HSE06 on r2SCAN geometries run on amorphous In-Ga-O with In:Ga = 1:1, O atom (bonded to 3 In and 1 Ga; 2.88 Å from the defect) at an O vacancy holding one H (charge +1; as H on metal; the missing O was bonded to 1 In and 2 Ga; nearest metals Ga at 1.8 Å, In at 2.0 Å, Ga at 2.7 Å, Ga at 3.0 Å and In at 3.2 Å) (remark: such values missed their lab check; a learned potential made the glass; the sign means little, as η is near 1) finished: quadrupole coupling C_Q of ¹⁷O = 2.53 MHz
transition-state theory on r2SCAN+rVV10 run on bare Mo(110) surface, reaction Mo(NMe2)4 → C8H23MoN4* + H* (by C-H scission; Mo(NMe2)4 = tetrakis(dimethylamido)molybdenum) at a full inhibitor layer of aniline (bound by aniline → C6H6N* + ½ H2; 2.6 per nm²), 1.54 nm² supercell, gas pressure 10 Pa (remark: not checked against measurements; an unconfirmed saddle; the inhibitors move aside, over an unknown barrier; with estimated vibrations) finished: log10 of the prefactor of the reaction from the adsorbed state in s⁻¹ (250 °C) = 9.4, log10 of the rate constant of the reaction from the adsorbed state in s⁻¹ (250 °C) = -9.1
HSE06 ΔSCF on r2SCAN+rVV10 geometries run on amorphous Al2O3 with 7.2 OH per nm², C atom (bonded to 2 C and N) of intact adsorbed aniline, coverage 0.90 per nm² (remark: not checked against measurements; one small patch, and a learned potential made the glass; the surface is metastable, as it has a lower form) finished: core-level C 1s binding-energy shift (relative to C bonded to N and 2 C in gaseous aniline) = 0.20 eV
ωB97M-V/C-PCM//B3LYP-D4 run on F⁻-assisted hydrolysis of the Si–N bond in the silicon nitride cluster model Si(NH₂)₃-NH₂ in aqueous solution, 1 M etchant, 3 more waters treated explicitly, associative channel (remark: this method missed its lab check; ωB97M-V's Si-N barriers are far below those from measured etch rates) finished: Gibbs energy barrier at 25 °C (largest rise from the reactants or any minimum reached first) = 102.6 kJ/mol, log10 of the Eyring rate per bond in s⁻¹ (25 °C, 1 mol/L of etchant) = -5.2
HSE06 (partly with r2SCAN force constants) + T-matrix and Boltzmann transport run on diamond cubic Si (space group Fd3̄m, cubic), Ge substitutional, defect conc. 1E20/cm³, charge 0 (remark: the same calculation in r2SCAN missed its lab check) finished: lattice thermal conductivity at 200 K = 165 W/(m K), lattice thermal conductivity at 400 K = 81.4 W/(m K), lattice thermal conductivity at 600 K = 54.9 W/(m K)
transition-state theory on ωB97M-V//r2SCAN+rVV10 run on clean amorphous HfO₂ surface, etch step CH3F(g) → CH3 (on 1 O) + F (on 1 Hf) (CH3F breaking its C-F bond), cell area 1.19 nm² (remark: not checked against measurements; one patch of a glass that a learned potential made) finished: log10 of the rate of crossing the barrier in s⁻¹ (from the gas at 1 Torr, per free site, 250 °C) = 0.8, log10 of the rate of crossing the barrier in s⁻¹ (from the gas at 1 Torr, per free site, 600 °C) = 1.3, log10 of the rate constant of crossing the barrier in s⁻¹ (from the adsorbed state, 25 °C) = -6.1, log10 of the rate constant of crossing the barrier in s⁻¹ (from the adsorbed state, 250 °C) = 1.7, log10 of the rate constant of crossing the barrier in s⁻¹ (from the adsorbed state, 600 °C) = 6.0
r2SCAN run on a-InGaZnO₄ obtained at a quenching rate of 3 K ps⁻¹, O atom (neighbours Zn at 1.87 Å (which has 4 O), Ga at 1.90 Å (5 O), In at 2.12 Å (6 O)), defect-free quenched configuration #3 (remark: not checked against measurements; a learned potential made the glass) finished: initial-state O 1s binding-energy shift (relative to its element's mean in the defect-free film) = -0.52 eV
PBE0-D3(BJ) run on gas-phase reaction Sn(tBu)(NMe2)3 + HF → Sn(tBu)F(NMe2)2 + HNMe2 (remark: not checked against measurements; the reactants first form a complex; the barrier from the reactants' complex may be much higher) finished: activation enthalpy at 298 K (one step, from separated reactants) = -64.9 kJ/mol, activation entropy at 298 K and 1 bar (one step, from separated reactants) = -156 J/(mol K)
HSE06 (partly with r2SCAN force constants) + T-matrix and Boltzmann transport run on cubic AlSb (space group F4̄3m, cubic), Zn-for-Al substitution, net charge -1 per defect, number density 1 x 10^20/cm^3, scattering by free charge carriers excluded (remark: the same calculation in r2SCAN missed its lab check on dopants that give free carriers; the defect's scattering is probably a little low) finished: mean phonon-defect scattering rate from the force-constant change alone (0.5 THz) = 0.0038 ns⁻¹, mean phonon-defect scattering rate from the force-constant change alone (1 THz) = 0.077 ns⁻¹, mean phonon-defect scattering rate from the force-constant change alone (1.5 THz) = 1.2 ns⁻¹, mean phonon-defect scattering rate from the force-constant change alone (2 THz) = 10 ns⁻¹, mean phonon-defect scattering rate from the force-constant change alone (3 THz) = 13 ns⁻¹
optB88-vdW//r2SCAN+rVV10 run on Ru(0001) precovered with one monolayer of H in threefold fcc hollows, reaction BuSH → SH* + C4H9* (BuSH = butanethiol), supercell area of 1.01 nm² (remark: not checked against measurements) finished: reaction energy (from the separated reactants to the adsorbed products, with the surface annealed) = 0.10 eV
rev-vdW-DF2 run on breakdown of Ti(CH₃)(NH)Cl₃ already adsorbed on N/Ti-terminated TiN(100) into Ti(CH₃)Cl₃* and NH* (remark: the barrier may be too low, as DFT didn't follow the whole path) finished: Ti-N distance in the transition state (breaking bond) = 3.09 Å, magnitude of the transition state's imaginary frequency (rigid slab) = 60 cm-1, net Bader charge on the adsorbate in the transition state = -1.43 e, zero-point correction to the forward barrier = 0.00 eV
rev-vdW-DF2 run on butanal adsorbed on bare W(110), undissociated, 0.88 molecules/nm² finished: shortest bond from adsorbate O to surface W = 2.09 Å
transition-state theory on r2SCAN+rVV10 run on Ge(100)-2×1:H, with a single H on every dimer atom, reaction GeH4 → GeH3* + H*, 1.28 nm² supercell, gas pressure 10 Pa (remark: this method missed its lab check on sticking probabilities; with estimated vibrations) finished: log10 of the net rate per site in s⁻¹, ignoring competing reactions (150 °C) = -18.3, log10 of the net rate per site in s⁻¹, ignoring competing reactions (250 °C) = -14.3, log10 of the net rate per site in s⁻¹, ignoring competing reactions (350 °C) = -11.5, log10 of the net rate per site in s⁻¹, ignoring competing reactions (450 °C) = -9.6
r2SCAN+rVV10 run on substrate-free ZrO₂ film 5 cation layers thick, cut parallel to the (111) plane of the monoclinic P21/c crystal, O → 2 F substitution, 2 per 49 Å² on each side (remark: not checked against measurements) finished: mean cation Bader charge in cation layer 1 (counted from the surface, mean of both faces) = 2.70 e, mean cation Bader charge in cation layer 2 (counted from the surface, mean of both faces) = 2.67 e, mean cation Bader charge in cation layer 3 (counted from the surface, mean of both faces) = 2.67 e
r2SCAN run on cubic Al (space group Fm3̄m, cubic), Si substitutional finished: relaxation volume (216-site supercell) = -2.4 Å³, distance from the defect atom to the nearest Al atom = 2.81 Å
r2SCAN run on Gd- and Nb-codoped o-HfO₂ (Pca2₁), Gd at 3.12% and Nb at 3.12% of the cation sublattice, fully relaxed, one Hf₃₀GdNbO₆₄ SQS, uniform switching through the tetragonal P4_2/nmc structure (remark: not checked against measurements) finished: switching barrier = 72.5 meV per formula unit, energy of the reversed state relative to the start, with the dopants left in place = -2.1 meV per formula unit, spontaneous polarization (half the charge switched along c) = 51.7 μC/cm²
scalar-relativistic LDA run on isolated Ca⁰–La⁰ atom pair, state: lowest found, energy reference: free atoms (remark: not checked against measurements) finished: interaction energy (1.2 Å apart) = 76.91 eV, interaction energy (1.3 Å apart) = 52.49 eV, interaction energy (1.4 Å apart) = 36.35 eV, interaction energy (1.5 Å apart) = 24.92 eV, interaction energy (1.6 Å apart) = 16.95 eV, interaction energy (1.8 Å apart) = 7.426 eV
ωB97M-V//ωB97X-D3(BJ) run on gas-phase fragmentation of precursor ion InCl₂(NH₃)⁺ to product ion InCl₂⁺ and neutral NH₃ (remark: not checked against measurements) finished: dissociation energy at 0 K = 2.02 eV
r2SCAN on HSE06 geometries run on α-quartz O₂Si, F-for-O substitution complexed with a F-for-O substitution, charge -1, spin 1/2, about C1 symmetry, nucleus: Si with 4 O at 1.58 to 1.63 Å, 3.14 Å from the atom with the most spin (remark: this charge is never the stable one; the isotropic part lacks core polarization) finished: isotropic ²⁹Si hyperfine coupling a = -29.9 MHz, axial ²⁹Si hyperfine coupling b (A∥ = a + 2b) = -1.80 MHz
HSE06 on r2SCAN geometries run on amorphous Ga-Zn-O with Ga:Zn = 5:1, O atom (bonded to 3 Ga at 1.84 to 1.90 Å), defect-free quenched configuration #2 (remark: such values missed their lab check; a learned potential made the glass) finished: quadrupole coupling C_Q of ¹⁷O = 4.58 MHz
HSE06 on r2SCAN+rVV10 geometries run on O-deficient, Mg-doped monoclinic ZrO₂ (P21/c), 6.25% of cation sites holding Mg and 3.12% of O sites empty for charge neutrality, coherent with the (111) plane of the polar phase at +2% biaxial strain, in its own most stable orientation, one SQS supercell (Zr₃₀Mg₂O₆₂) (remark: not checked against measurements) finished: calculated band gap (counting any defect levels) = 5.15 eV
r2SCAN+rVV10 on r2SCAN geometries run on pristine (100) facet of MgO, one impact of a neutral 35 eV Ar atom, incident along the normal, on a line that passes 1.09 Å from O at the top and 1.11 Å from Mg at the top, slab at 0 K, at the moment of the greatest force on the projectile (remark: not checked against measurements; one trajectory, not a mean) finished: potential energy (relative to the slab at rest and the projectile far away) = 14.34 eV
PBEsol on rescaled r2SCAN geometries run on cubic AlNi₃ (space group Pm3̄m, cubic), one C atom captured by the Al monovacancy (remark: not checked against measurements; run without spin, though r2SCAN would give the crystal moments) finished: log10 of the vacancies per host atom needed to trap half of the C (100 °C) = -3.9, log10 of the vacancies per host atom needed to trap half of the C (400 °C) = -2.8, log10 of the vacancies per host atom needed to trap half of the C (800 °C) = -2.3
rev-vdW-DF2 run on gaseous Sn2F4 in the saturated vapor over solid Sn2F4, molecules joined by long bonds, space group C2/c, 4 formula units per primitive cell (remark: this method missed its lab check on differences between like compounds; melting and decomposition are ignored; this functional's sublimation energies depend on the pseudopotentials) finished: mole fraction (at the temperature where the vapor pressure is 1 Torr) = 0.53